reaction Mo(C6H6)* → Mo(cyclo[CCHCHCHCHCH])* + H* on Si-terminated Mo5Si3(110) | RPBE//rev-vdW-DF2 | intrinsic activation energy of the surface step, from the adsorbed reactant: 1.81 eV
reaction (CH₃)₂NNH₂* → CH₃N(CH₂)NH₂* + H* on Rh(111) precovered with 1.3 hfac per nm², 1.57 nm² cell, hfac: hexafluoroacetylacetonate | r²SCAN+rVV10//rev-vdW-DF2 (remark: the same calculation in rev-vdW-DF2 missed its lab check on clean surfaces' barriers; the slab's lower magnetic state isn't used) | intrinsic activation energy of the surface step, from the adsorbed reactant: 0.65 eV
surface step Mo(C₆H₆)₂* → Mo(C₆H₆)* + C₆H₆* on Si-terminated tetragonal MoSi₂(112) with a preadsorbed Si coverage of 15.7 nm⁻², simulation cell of 1.65 nm² in the surface plane | optB88-vdW//rev-vdW-DF2 (remark: the same calculation in rev-vdW-DF2 missed its lab check on clean surfaces' barriers; the search may have missed a lower arrangement of the layer; the layer is metastable; the path may rise further; only an estimate, as no saddle converged) | intrinsic activation energy of the surface step, from the adsorbed reactant: 0.33 eV | energy of the activated complex relative to the reactant in the gas phase: -0.93 eV
Si₂Cl₆* → SiCl₂SiCl₃* + Cl* on Co-precovered Co/Si-terminated CoSi(100) (20.5 Co/nm²), simulation cell of 1.17 nm² in the surface plane | RPBE//rev-vdW-DF2 (remark: it may split as it lands; further bonds break past the saddle; the reactant is unbound in this method, so this means little) | intrinsic activation energy of the surface step, from the adsorbed reactant: 0.30 eV